Simulation summary

Q: What does r2SCAN+D3(BJ) give for BiSb3Se3Te3 (R3m) (at 6 GPa)?
A: The unit-cell parameter a is 4.062 Å, the unit-cell edge length c is 56.50 Å, the calculated density is 7.369 g/cm^3, the average nearest-neighbor distance is 2.898 Å, the minimum distance from Se to its nearest neighbors is 2.772 Å and the longest Se bond length in the first coordination shell is 3.009 Å.

Q: What does DFT (PBEsol) give for Ga₂InAs₃ (Imm2) (at 1 GPa) (remark: doubtful: the gap is so narrow that the bands may be crossed or inverted)?
A: The theoretical energy band gap is 0.12 eV.

Q: What does DFT (PBE) give for BaMnS3 (P63/mmc) (spins alternating (0001) planes)?
A: The net magnetization is 0.00 Bohr magnetons per atom.

Task: estimate the MACE-MPA-0 (machine-learned potential) result for ordered Zn₀.₇₅Hg₀.₂₅Te (R3m).
Answer: volume per atom 31.5 A^3/atom